Calculated properties

Calculations on Cd2AsCl [P3m1] with PET-OMat-S (machine-learned potential) yield an elastic modulus C44 of 4.86 GPa, a ν_VRH of 0.348, a longitudinal acoustic velocity (polycrystalline average) of 2.787 km s⁻¹, a speed of sound (shear waves, polycrystal) of 1.344 km s⁻¹ and a Debye temperature from elastic constants of 142.8 K. With LDA, we obtain for ThRh3 [Pm-3m] an elastic modulus C44 of 101.2 GPa, a ν_VRH of 0.308, a longitudinal acoustic velocity (polycrystalline average) of 4.932 km s⁻¹, a speed of sound (shear waves, polycrystal) of 2.596 km s⁻¹ and a Debye temperature from elastic constants of 339.6 K. Calculations on Mo9PtRuCu [P4mm] with MACE-MPA-0 (machine-learned potential) yield an elastic modulus C44 of 53.04 GPa, a ν_VRH of 0.431, a longitudinal acoustic velocity (polycrystalline average) of 4.973 km s⁻¹, a speed of sound (shear waves, polycrystal) of 1.729 km s⁻¹ and a Debye temperature from elastic constants of 235.8 K. Calculations on TaSiC2 [R3m] with PET-OMAD-S (machine-learned potential) yield an elastic modulus C44 of 56.15 GPa. With PET-MAD-S 1.6 (machine-learned potential), we obtain for AgCuAl2S4 [I-4] an elastic modulus C44 of 33.12 GPa, a ν_VRH of 0.345, a longitudinal acoustic velocity (polycrystalline average) of 5.378 km s⁻¹, a speed of sound (shear waves, polycrystal) of 2.613 km s⁻¹ and a Debye temperature from elastic constants of 323.3 K. Calculations on HfSiSe [P4/nmm] with r2SCAN (remark: doubtful) yield an elastic modulus C44 of 93.87 GPa, a ν_VRH of 0.232, a longitudinal acoustic velocity (polycrystalline average) of 4.868 km s⁻¹, a speed of sound (shear waves, polycrystal) of 2.875 km s⁻¹ and a Debye temperature from elastic constants of 361.5 K. With SevenNet-l3i5 (machine-learned potential), we obtain for Pt2BC2 [I4/mmm] an elastic modulus C44 of 0.71 GPa. When Cs (Im-3m) is measured, the C44 is 1.48 GPa (bcc, single crystal, 78 K) and the Poisson's ratio is 0.295. Calculations on Cs [Im-3m] with PBE yield an elastic modulus C44 of 1.36 GPa and a ν_VRH of 0.357.